DFT results

tetragonal TiBaO3 (P4mm) (uniaxially strained by +1% along [100]) was studied in r2SCAN, where its strain energy E_s equals 0.872 meV per atom and its σ_uniaxial (tensile > 0) equals 2.149 GPa.
Within PBEsol, Na4SeSO8 (F222) (uniaxial ε_[100] = -3.6%, ε_⊥ = 0) is found to have a strain energy E_s of 4.452 meV per atom and a σ_uniaxial (tensile > 0) of -3.120 GPa.
ZrNCl (R-3m) ((0001) in-plane biaxial strain of -1.5%) was studied in PET-OMat-S+D3(BJ) (machine-learned potential), where its strain energy E_s equals 6.121 meV per atom and its ⟨σ_∥⟩ (tension positive) equals -3.916 GPa.
the gallium aluminum arsenide Ga5AlAs6 (P3m1) ((0001) in-plane biaxial strain of +1.2%) was studied in GFN1-xTB (tight binding), where its strain energy E_s equals 2.382 meV per atom and its ⟨σ_∥⟩ (tension positive) equals 1.365 GPa.
baddeleyite-type HfO2 ((001) in-plane biaxial strain of +2%, no out-of-plane cell relaxation) was studied in PET-OMat-S (machine-learned potential), where its strain energy E_s equals 14.40 meV per atom and its ⟨σ_∥⟩ (tension positive) equals 9.368 GPa.
the scandium lutetium oxide ScLuO3 (P3m1) ((0001) in-plane biaxial strain of +0.8%) was studied in PBEsol, where its strain energy E_s equals 1.344 meV per atom and its ⟨σ_∥⟩ (tension positive) equals 2.514 GPa.
InGaAlSb3 (Imm2) (-0.5% uniaxial strain along [001]) was studied in PET-MAD-S 1.6 (machine-learned potential), where its strain energy E_s equals 0.108 meV per atom and its σ_uniaxial (tensile > 0) equals -0.219 GPa.
the silver bismuth oxide AgBiO2 (Pmc21) ((001) in-plane biaxial strain of +2%) was studied in PET-OMAD-S+D3(BJ) (machine-learned potential) (remark: doubtful: it relaxed to a cell whose proportions differ from the given one's by over 8%), where its strain energy E_s equals 3.512 meV per atom and its ⟨σ_∥⟩ (tension positive) equals 1.796 GPa.
Within PET-OMat-S (machine-learned potential), MoGeSi (I4mm) ((001) in-plane biaxial strain of +2.4%) is found to have a strain energy E_s of 20.31 meV per atom and a ⟨σ_∥⟩ (tension positive) of 9.092 GPa.
Within r2SCAN, the magnesium zinc oxide MgZn4O5 (C2/m) (uniaxially strained by +1.5% along [001]) is found to have a strain energy E_s of 1.800 meV per atom and a σ_uniaxial (tensile > 0) of 4.021 GPa.
tetragonal GeO2 ((100) in-plane biaxial strain of +2%, no out-of-plane cell relaxation) was studied in MACE-MPA-0 (machine-learned potential), where its strain energy E_s equals 12.25 meV per atom and its ⟨σ_∥⟩ (tension positive) equals 9.703 GPa.
Within rigid-ion Morse (force field), BaSrTi2O6 (Amm2) (+1% biaxial strain in the (010) plane) (remark: doubtful) is found to have a strain energy E_s of 2.668 meV per atom and a ⟨σ_∥⟩ (tension positive) of 3.371 GPa.